| compound | space group | case | theory | remark | result |
|---|---|---|---|---|---|
| tetragonal SnZrSr2O6 | I4/m, No. 87 | - | MACE-MPA-0+D3(BJ) (machine-learned potential) | without LO-TO splitting | highest-frequency Γ mode without LO–TO splitting 749 1/cm |
| Sc2In2AlN5 | C2/m | (100) surface, 13.7 Å film | DFT-r2SCAN | - | vacuum work function 5.15 eV |
| rhombohedral ordered In0.5Ga0.5ScO3 | R3, No. 146 | - | DFT-PBE | doubtful: it includes the strain energy of another functional's geometry | enthalpy of formation -2.55 eV/atom |
| CaHgOS | P63mc | F substituting for O, under +1.6% of biaxial strain in the (0001) plane (on the ordered crystal's own axes), 25% F | DFT-HSE06 | - | computed largest gap near EF 0.288 eV; computed E_gap (HOMO-LUMO) 0.000 eV |